According to DFT-HSE06, trigonal Cs₃Zn₄Sb₅O₁₈ (P321) has a calculated minimum direct energy gap of 3.75 eV.